G0W0 from r²SCAN gives orthorhombic GeP<sub>2</sub> in Cmc2<sub>1</sub> a minimum direct gap from r²SCAN-based G₀W₀ of 2.38 eV and a r2SCAN-based G0W0 direct–fundamental gap difference of 0.06 eV.